First-principles data

BaPbGe2O6 in P4/mmm, No. 123 | PBE (remark: doubtful) | density of states within about 0.2 eV of the Fermi energy: 0.059 states/eV per atom
NaFeNb2O6 in P4/mmm, No. 123, on the lattice of NaScNb2O6 | PBE | density of states within about 0.2 eV of the Fermi energy: 0.600 states/eV per atom | spin polarization around the Fermi energy: -73.39 % | maximum atom-resolved spin moment: 3.253 μB
Al2SbCl in R-3m, No. 166, on the lattice of In2SbCl | PBEsol | density of states within about 0.2 eV of the Fermi energy: 0.431 states/eV per atom | mean Fermi velocity ⟨vF⟩: 5.015 10⁵ m/s
CoCu in P2/m, No. 10 | r2SCAN | density of states within about 0.2 eV of the Fermi energy: 0.538 states/eV per atom | spin polarization around the Fermi energy: -49.60 % | maximum atom-resolved spin moment: 1.915 μB
SnGe in R-3m, No. 166 | PBEsol (remark: doubtful: the k-mesh, or the interpolation on it, may be too coarse) | density of states within about 0.2 eV of the Fermi energy: 0.048 states/eV per atom
CdZnTe2 in I4/mcm | PBEsol | density of states within about 0.2 eV of the Fermi energy: 0.525 states/eV per atom
Sc2GeSi in Amm2, No. 38, +1% biaxial strain in the (001) plane | PBE | density of states within about 0.2 eV of the Fermi energy: 0.514 states/eV per atom | mean Fermi velocity ⟨vF⟩: 4.362 10⁵ m/s | strain energy: 2.773 meV atom⁻¹ | mean biaxial stress (tension positive): 2.306 GPa
ScMn2Sb2 in P-3m1 | PW91 | density of states within about 0.2 eV of the Fermi energy: 0.822 states/eV per atom | maximum atom-resolved spin moment: 3.235 μB
CuZnO2 in R-3m, No. 166, at 12 GPa | LDA | density of states within about 0.2 eV of the Fermi energy: 0.462 states/eV per atom | mean Fermi velocity ⟨vF⟩: 2.635 10⁵ m/s | spin polarization around the Fermi energy: -98.37 % | maximum atom-resolved spin moment: 0.537 μB
PtCdGa4Bi4 in C222, No. 21, at 4.5 GPa | LDA | density of states within about 0.2 eV of the Fermi energy: 0.451 states/eV per atom
Ni2NCl in P-4m2 | r2SCAN | density of states within about 0.2 eV of the Fermi energy: 0.350 states/eV per atom | mean Fermi velocity ⟨vF⟩: 1.347 10⁵ m/s
PbSiCSn in Pmm2, No. 25, on the lattice of GeSiCSn | LDA | density of states within about 0.2 eV of the Fermi energy: 0.260 states/eV per atom
Ca in I4/mmm, No. 139 | r2SCAN | density of states within about 0.2 eV of the Fermi energy: 1.439 states/eV per atom | mean Fermi velocity ⟨vF⟩: 4.074 10⁵ m/s
HfW2VN2 in P4mm, No. 99, at 8 GPa | PBE | density of states within about 0.2 eV of the Fermi energy: 0.397 states/eV per atom
Hf3V2CN4 in R3m, No. 160 | AM05 (remark: doubtful) | density of states within about 0.2 eV of the Fermi energy: 0.570 states/eV per atom
alpha-Ti in P63/mmc | WC | density of states within about 0.2 eV of the Fermi energy: 1.064 states/eV per atom | mean Fermi velocity ⟨vF⟩: 2.592 10⁵ m/s
CoCu3 in P63/mmc, No. 194 | r2SCAN | density of states within about 0.2 eV of the Fermi energy: 0.680 states/eV per atom | spin polarization around the Fermi energy: -57.35 % | maximum atom-resolved spin moment: 1.822 μB
Ta2Te5 in I4/mmm, No. 139 | PBEsol | density of states within about 0.2 eV of the Fermi energy: 0.640 states/eV per atom | C11: 61.76 GPa | C12: 63.92 GPa | C13: 28.78 GPa | C33: 37.05 GPa | C44: 6.18 GPa
Ti2TaVSi4 in Pmmm, No. 47, -1.5% uniaxial strain along [010] | r2SCAN | density of states within about 0.2 eV of the Fermi energy: 0.500 states/eV per atom | strain energy: 1.512 meV atom⁻¹ | σ (uniaxial, tension positive): -2.224 GPa
BaTi2HfO6 in P4/mmm, No. 123 | r2SCAN | density of states within about 0.2 eV of the Fermi energy: 0.456 states/eV per atom
CoAl3 in Pm-3m, -2.4% uniaxial strain along [111] | LDA | density of states within about 0.2 eV of the Fermi energy: 0.379 states/eV per atom | strain energy: 5.011 meV atom⁻¹ | σ (uniaxial, tension positive): -5.383 GPa
MoReS3Te in P3m1 | LAK | density of states within about 0.2 eV of the Fermi energy: 0.255 states/eV per atom | spin polarization around the Fermi energy: 78.99 % | maximum atom-resolved spin moment: 1.050 μB
Sn2CGe in P3m1, No. 156, +2% uniaxial strain along [0001], other dimensions held | PBEsol | density of states within about 0.2 eV of the Fermi energy: 0.273 states/eV per atom | mean Fermi velocity ⟨vF⟩: 4.037 10⁵ m/s
W2CO in P-6m2, No. 187, at 15 GPa | PBE | density of states within about 0.2 eV of the Fermi energy: 0.479 states/eV per atom | mean Fermi velocity ⟨vF⟩: 5.713 10⁵ m/s
AuInS2 in P3m1 | r2SCAN | density of states within about 0.2 eV of the Fermi energy: 0.167 states/eV per atom | mean Fermi velocity ⟨vF⟩: 3.736 10⁵ m/s
CuAlAsCl in R3m, No. 160 | LDA (remark: doubtful) | density of states within about 0.2 eV of the Fermi energy: 0.183 states/eV per atom | mean Fermi velocity ⟨vF⟩: 7.884 10⁵ m/s
LiMo3O4 in Cmmm, No. 65, at 20 GPa | LDA | density of states within about 0.2 eV of the Fermi energy: 0.431 states/eV per atom
GaPt7 in Fm-3m, on the lattice of LiPt7 | PBE | density of states within about 0.2 eV of the Fermi energy: 1.080 states/eV per atom
NiAs-type MoN in P63/mmc | LDA | density of states within about 0.2 eV of the Fermi energy: 0.792 states/eV per atom | mean Fermi velocity ⟨vF⟩: 3.674 10⁵ m/s
HfRu2N3 in P-3m1, No. 164 | PBEsol | density of states within about 0.2 eV of the Fermi energy: 0.608 states/eV per atom
HfSiSe in P4/nmm, No. 129, on the lattice of HfSiTe | LDA (VWN) | density of states within about 0.2 eV of the Fermi energy: 0.163 states/eV per atom
BaSrRu2O6 in Fm-3m | LDA | density of states within about 0.2 eV of the Fermi energy: 0.805 states/eV per atom | spin polarization around the Fermi energy: 7.88 % | maximum atom-resolved spin moment: 0.665 μB